DFT results

r2SCAN meta-GGA predicts that Sr3Rh2Sn4 (C2/m) has an elastic shear modulus of 26.4 GPa, a Young's modulus E of 68.1 GPa, a Poisson's ratio of 0.29, a volumetric mass density of 6.37 g/cc, a hydrostatic bulk modulus of 52.3 GPa and a universal elastic anisotropy (A_U) of 0.77.
r2SCAN+rVV10 predicts that C5H11IN2OS (P-1) has a theoretical direct gap E_g^dir of 3.74 eV and a theoretical SOC-corrected band gap of 3.70 eV.
r2SCAN meta-GGA predicts that HfZr9Sn2 (P4/mmm) has an interband contribution to ε_2 at 3 eV of 15 and an interband contribution to ε_2 at 5 eV of 9.2.
r2SCAN+rVV10 gives CsPbPdCl6 (C2) an average electron effective mass of 14.00 m_0.
r2SCAN meta-GGA gives PdCuAl2 (P4/mmm) a closest Cu–Al contact distance of 2.58 Å and a closest Pd–Al contact distance of 2.63 Å.
r2SCAN meta-GGA gives La4ON3 (Cmmm) a ρ × λ (worst axis) of 24.4 ×10⁻¹⁶ Ω m².
r2SCAN meta-GGA predicts that Ca2PbHfO6 (P2_1/c) has a conduction-band density-of-states effective mass of 0.60 m_0, a N_c at 300 K of 1.2e+19 per cm³, an energy separation to the next conduction band of 0.25 eV, a hole effective mass of 4.0 m_0, a density of states effective mass of holes of 7.3 m_0 and an effective density of states in the valence band at 300 K of 5e+20 per cm³.
r2SCAN+rVV10 predicts that Mn2VSe6 (C2/m) has a closest Mn–Se contact distance of 2.47 Å and a closest V–Se contact distance of 2.51 Å.
r2SCAN meta-GGA gives PrCoAl4 (Pmma) an elastic tensor component C11 of 168 GPa, an elastic tensor component C12 of 66.0 GPa, an elastic tensor component C13 of 45.0 GPa, an elastic tensor component C22 of 197 GPa, an elastic tensor component C23 of 55.1 GPa and an elastic tensor component C33 of 167 GPa.
r2SCAN+rVV10 predicts that VRuBi (P4/nmm) has an abs(C_Q) for Ru of 64.8 MHz, a maximum ruthenium nuclear quadrupole resonance (NQR) frequency of 19.4 MHz, a zz component of the Bi electric-field-gradient tensor in its principal axis system of -32.7 ×10²¹ V/m², a η_Q(Bi) of 0.00, an abs(C_Q) for Bi of 333 MHz and a maximum bismuth nuclear quadrupole resonance (NQR) frequency of 55.5 MHz.
r2SCAN+rVV10 predicts that K4CuP2S8 (P-1) has a conduction-band density-of-states effective mass of 10 m_0, a N_c at 300 K of 8.2e+20 per cm³, an energy of the next same-spin conduction band above the lowest conduction band of 1.72 eV, a hole effective mass of 32 m_0, a density of states effective mass of holes of 11 m_0 and an effective density of states in the valence band at 300 K of 9.3e+20 per cm³.
r2SCAN+rVV10 gives RbCd2ScBr8 (C2/m) an effective mass of holes in a direction inclined at 5° to [101] of 1.9 m_0, an effective mass of holes in a direction inclined at 12° to [10−1] of 7.5 m_0 and an effective mass of holes in the b direction of 9.3 m_0.
r2SCAN meta-GGA gives RhPd6Au (P4/mmm) (remark: metallic, and in good metals electrons carry most of the heat) a Pugh ratio (K/G) of 2.99, a P-wave velocity V_P of 4.57 km/s, a transverse elastic wave velocity v_t of 2.20 km/s, an average elastic wave velocity v_m of 2.47 km/s, a Debye temperature of 297 K and a glass limit of κ_lat of 0.81 W m-1 K-1.
r2SCAN meta-GGA predicts that La2PoO2 (I4/mmm) has a zz component of the La electric-field-gradient tensor in its principal axis system of 10.3 ×10²¹ V/m², a η_Q(La) of 0.00, an abs(C_Q) for La of 51.1 MHz, a maximum lanthanum nuclear quadrupole resonance (NQR) frequency of 10.9 MHz, a zz component of the Po electric-field-gradient tensor in its principal axis system of 0.92 ×10²¹ V/m² and a η_Q(Po) of 0.00.
HSE06 hybrid DFT predicts that C4H17MnN3O10S (P-1) has a maximum absolute site-projected moment within Mn spheres of 4.31 Bohr magnetons.
r2SCAN meta-GGA predicts that Ti2VPt5 (Ibam) has an average QTAIM charge of Ti of 1.62 e, an average QTAIM charge of V of 1.28 e and an average QTAIM charge of Pt of -0.91 e.
r2SCAN meta-GGA gives RbLiZn3O4 (Cm) a formation energy per atom of -1.67 eV/atom.
r2SCAN+rVV10 predicts that LiBaLaTe3 (Cmcm) has a valence-band separation E_v1 − E_v2 of 0.00 eV.
HSE06 hybrid DFT gives C18H17FO2S (P-1) a theoretical direct gap E_g^dir of 4.31 eV and a theoretical SOC-corrected band gap of 4.31 eV.
r2SCAN+U gives VSi2O6 (C2/c) an opposite-spin valence band edge below the VBM of 1.57 eV and an opposite-spin CBM relative to the overall CBM of 0.82 eV.
r2SCAN meta-GGA predicts that Sc2AgS (Cmcm) has a Re(ε) at 633 nm of -6.9 and an imaginary part of the dielectric function at 633 nm of 8.9.
r2SCAN meta-GGA predicts that inverse Heusler Fe2CoAl has an interband contribution to ε_2 at 0.5 eV of 21, an interband contribution to ε_2 at 0.75 eV of 9.4, an interband contribution to ε_2 at 1 eV of 4.9, an interband contribution to ε_2 at 1.25 eV of 7.4, an interband contribution to ε_2 at 1.5 eV of 26 and an interband contribution to ε_2 at 2 eV of 20.
r2SCAN meta-GGA predicts that MnNiRhSn (F-43m) has a L* (CIELAB colour) of 72, an a* of -4, a b* of 5 and a C*_ab of 7.
r2SCAN+rVV10 gives Al2BiSb (I-42d) a theoretical direct gap E_g^dir of 1.10 eV and a theoretical SOC-corrected band gap of 0.71 eV.